Simulation summary

ordered In0.2Al0.6Ga0.2Sb in Cm, monoclinic by r2SCANh => calculated electronic band gap 1.4 eV
Zn4Ni2Y, (100) slab, thickness t ≈ 10 Å (ordered-cell indices), Mg substitution at the outermost Zn sites by LDA => calculated electronic band gap 0.0 eV
Ra2PdO3 in Immm by HSE12s => calculated electronic band gap 1.9 eV
In2AuBa8 (001) in C2/m, monoclinic, 7.6 Å slab by HSE06 => calculated electronic band gap 0.0 eV
ordered Ba0.125Sr0.125Ca0.75Se in Imm2, orthorhombic by r2SCAN0 => calculated electronic band gap 3.9 eV
ordered In0.5Ga0.5S in Cm, monoclinic, two-dimensional crystal, 3 layers thick by HSE06+D3 => calculated electronic band gap 2.5 eV
AgIrMoW (010) in Pmm2, orthorhombic, 6.7 Å slab by HSE06 => calculated electronic band gap 0.0 eV
Nb8Ta3 in C2/m, monoclinic by HSE12 => calculated electronic band gap 0.0 eV
Cu3YP2 in P-3m1, trigonal by PBEsol => calculated electronic band gap 0.0 eV
BSe in R3m, sheet, 1 layer by HSE06+D3 => calculated electronic band gap 3.5 eV
SrAl2S2Se2 in Cccm by WC => calculated electronic band gap 3.4 eV
ZnCaO2 in P3_121, trigonal by r2SCAN+D3(BJ) => calculated electronic band gap 3.0 eV
TaMo3 in Fm-3m, (110) surface, 11.2 Å film by HSE06 => calculated electronic band gap 0.0 eV
ordered In0.8Al0.2P0.4As0.6 in Cm, monoclinic by LDA (remark: doubtful: the gap is so narrow that the bands may be crossed or inverted) => calculated electronic band gap 0.1 eV
SnHfSc, (100) slab, ~8 Å thick ({110} of the parent tetragonal lattice), outermost Sc replaced by Lu by HSE12 => calculated electronic band gap 0.0 eV
GeSi2 (100) in I4_1/amd, tetragonal, H-capped slab of thickness 7.8 Å by HSE12s => calculated electronic band gap 1.8 eV